LAK on r2SCAN geometries gives an O atom (bonded to 2 In and 1 Ga; to 1 In and 2 Ga without the defect; 1.60 Å from the defect) at an O vacancy (charge +2; the missing O was bonded to 3 In and 1 Ga; nearest metals In at 2.0 Å, In at 2.4 Å, In at 2.7 Å, Ga at 2.9 Å and In at 3.2 Å) in non-crystalline In–Ga–Zn oxide with [In]:[Ga]:[Zn] = 4:2:3 (remark: such values missed their lab check; a learned potential made the glass) a quadrupole coupling C_Q of ¹⁷O of 4.81 MHz.